Computed values

r²SCAN predicts that V2AuAl in I4/mmm has an unscreened free-carrier plasma energy ħω_p of 4.09 eV, a minimum unscreened ħω_p over polarizations of 3.66 eV, a fraction of incident sunlight absorbed by an opaque specimen of 47 %, a luminous transmittance T_lum for a 10 nm thin film of 18 % and an avg. Im ε_inter for λ from 800 to 2500 nm of 21.